Computed values

At the r²SCAN level, Zn3Pd4Co (I4/mmm, No. 139) shows a density of 10.20 g/cm³, an energy above competing phases of 38 meV/atom, a cohesive energy of 3.63 eV/atom and a states at Fermi level of 0.30 per eV per atom.